crystal & symmetry & system & functional & formation enthalpy [eV] \\
\hline
GaHfMgRh & F-43m & neutral vacant Hf site, pure-element reservoirs, 32-atom supercell & DFT-PBEsol & 1.4 \\